When MoRh (P4/mmm) is calculated with HSE06 hybrid DFT (remark: doubtful: it includes the strain energy of another functional's geometry), the energy relative to the Pmma structure is -2.86 meV/atom. We ran DFT-LDA on cubic VPt (Pm-3m) (remark: doubtful: it includes the strain energy of another functional's geometry) and found that its energy relative to the Pmma structure is 460.3 meV/atom.